DFT results

Formula, Space group, Method, Density [g/cm^3], Energy above the convex hull of competing phases [meV/atom], Crystal binding energy relative to isolated atoms [eV per atom], Electronic DOS g(E_F) [per eV per atom]
Cr₆CN₃, "R3, #146", r2SCAN meta-GGA, 6.27, 189, 4.62, 0.42